Compound, Case, Functional, Remark, Energy relative to AbA BcB stacking [meV per unit cell], Interlayer spacing between the facing atomic planes [Å]
AbA AbA-stacked MoSe2 bilayer at 0° twist, "+2% in-plane biaxial strain, sites labeled bottom to top, uppercase for anions and lowercase for cations", r²SCAN+rVV10, not checked against measurements, 77.60, 3.870